Within r²SCAN with HSE06 band edges, Pm on La's site in LaTa3O9 (Pnma) (in the growth that favours it most) (remark: further charges may be stable) is found to have a formation energy in the 0 charge state with the Fermi level at the valence band maximum of 0.14 eV.
Within r²SCAN with HSE06 band edges, a nitrogen-on-oxygen substitution (N_O) in Lu₂WO₆ (P2₁2₁2₁, no. 19) (site 4a at 0.18 0.64 0.82, in the growth that favours it most) (remark: further charges may be stable) is found to have a formation energy in the +3 charge state with the Fermi level at the valence band maximum of -2.11 eV, a formation energy in the +2 charge state with the Fermi level at the valence band maximum of -0.99 eV, a formation energy in the +1 charge state with the Fermi level at the valence band maximum of 0.74 eV, a formation energy in the 0 charge state with the Fermi level at the valence band maximum of 2.52 eV and a formation energy in the -1 charge state with the Fermi level at the valence band maximum of 4.68 eV.
An oxygen vacancy (V_O) in CoBO₃ (R3̄c, no. 167) (in equilibrium with the phases into which the crystal would decompose) was studied in r²SCAN with HSE06 band edges, where its formation energy in the +2 charge state with the Fermi level at the valence band maximum equals 1.58 eV, its formation energy in the +1 charge state with the Fermi level at the valence band maximum equals 1.94 eV, its formation energy in the 0 charge state with the Fermi level at the valence band maximum equals 4.29 eV and its formation energy in the -1 charge state with the Fermi level at the valence band maximum equals 6.67 eV.
A hydrogen interstitial defect (Hᵢ) in Cd₂GeSiAs₄ (I4̄, no. 82) (in the growth that favours it most) was studied in r²SCAN+rVV10 with HSE06 band edges, where its formation energy in the +1 charge state with the Fermi level at the valence band maximum equals 1.02 eV and its formation energy in the -1 charge state with the Fermi level at the valence band maximum equals 2.43 eV.
An iron-on-gallium substitution (Fe_Ga) in Ga₂GeSe (I4̄2d, no. 122) (in the growth that favours it most) was studied in r²SCAN with HSE06 band edges (remark: further charges may be stable), where its formation energy in the 0 charge state with the Fermi level at the valence band maximum equals 1.92 eV, its formation energy in the -1 charge state with the Fermi level at the valence band maximum equals 2.64 eV and its formation energy in the -2 charge state with the Fermi level at the valence band maximum equals 4.19 eV.
Within r²SCAN+rVV10 with HSE06 band edges, a fluorine-on-sulfur substitution (F_S) in Cd₄TeSeS₂ (I4̄2m, no. 121) (in the growth that favours it most) (remark: further charges may be stable) is found to have a formation energy in the +1 charge state with the Fermi level at the valence band maximum of -0.18 eV and a formation energy in the -1 charge state with the Fermi level at the valence band maximum of 2.80 eV.
F on S's site in Ag2CdGeS4 (Pmn21) (site 2a at 0 0.38 0.87, in the growth that favours it most) was studied in r²SCAN with HSE06 band edges, where its formation energy in the +1 charge state with the Fermi level at the valence band maximum equals -0.01 eV and its formation energy in the -1 charge state with the Fermi level at the valence band maximum equals 2.63 eV.
As on S's site in ZnP2S6 (C2/c) (site 8f at 0.15 0.44 0.58, in the growth that favours it most) was studied in r²SCAN with HSE06 band edges, where its formation energy in the +1 charge state with the Fermi level at the valence band maximum equals 1.25 eV, its formation energy in the 0 charge state with the Fermi level at the valence band maximum equals 1.87 eV and its formation energy in the -1 charge state with the Fermi level at the valence band maximum equals 3.36 eV.
A silicon-on-vanadium substitution (Si_V) in RbCu₂VS₄ (Ama2, no. 40) (in the growth that favours it most) was studied in r²SCAN with HSE06 band edges (remark: further charges may be stable), where its formation energy in the 0 charge state with the Fermi level at the valence band maximum equals 0.73 eV and its formation energy in the -1 charge state with the Fermi level at the valence band maximum equals 1.53 eV.
Within r²SCAN with HSE06 band edges, a bromine-on-sulfur substitution (Br_S) in Nd₁₀S₁₉ (P4₂/n, no. 86) (site 2a at 0.25 0.25 0.25, in the growth that favours it most) is found to have a formation energy in the +1 charge state with the Fermi level at the valence band maximum of -0.31 eV and a formation energy in the 0 charge state with the Fermi level at the valence band maximum of 0.86 eV.
A sulfur-on-oxygen substitution (S_O) in AlWO₄ (C2/m, no. 12) (site 4i at 0.39 0 0.22, in the growth that favours it most) was studied in r²SCAN with HSE06 band edges (remark: further charges may be stable), where its formation energy in the 0 charge state with the Fermi level at the valence band maximum equals 2.90 eV.
A praseodymium-on-cadmium substitution (Pr_Cd) in CsHoCdTe₃ (Cmcm, no. 63) (in the growth that favours it most) was studied in r²SCAN+rVV10 with HSE06 band edges, where its formation energy in the +1 charge state with the Fermi level at the valence band maximum equals 0.62 eV and its formation energy in the -1 charge state with the Fermi level at the valence band maximum equals 4.24 eV.
Within r²SCAN with HSE06 band edges, a nitrogen-on-oxygen substitution (N_O) in quartz-type BAsO₄ (P3₁21, no. 152) (site 6c at 0.13 0.72 0.29, in the growth that favours it most) is found to have a formation energy in the +1 charge state with the Fermi level at the valence band maximum of 2.86 eV, a formation energy in the 0 charge state with the Fermi level at the valence band maximum of 4.23 eV and a formation energy in the -1 charge state with the Fermi level at the valence band maximum of 7.57 eV.
P vacancy in LiBeP (P4/nmm) (in the growth that favours it most) was studied in r²SCAN with HSE06 band edges, where its formation energy in the +3 charge state with the Fermi level at the valence band maximum equals 1.59 eV, its formation energy in the +2 charge state with the Fermi level at the valence band maximum equals 0.94 eV, its formation energy in the +1 charge state with the Fermi level at the valence band maximum equals 0.62 eV and its formation energy in the 0 charge state with the Fermi level at the valence band maximum equals 2.35 eV.
Within r²SCAN+rVV10 with HSE06 band edges, a nitrogen-on-tellurium substitution (N_Te) in LaBi₃Te₆ (P2₁/m, no. 11) (site 2e at 0.97 0.25 0.11, in the growth that favours it most) is found to have a formation energy in the +1 charge state with the Fermi level at the valence band maximum of 3.32 eV, a formation energy in the 0 charge state with the Fermi level at the valence band maximum of 2.84 eV and a formation energy in the -1 charge state with the Fermi level at the valence band maximum of 2.85 eV.
Within r²SCAN with HSE06 band edges, an aluminum-on-beryllium substitution (Al_Be) in chalcopyrite BeSiN₂ (in the growth that favours it most) is found to have a formation energy in the +1 charge state with the Fermi level at the valence band maximum of -2.86 eV and a formation energy in the 0 charge state with the Fermi level at the valence band maximum of 1.94 eV.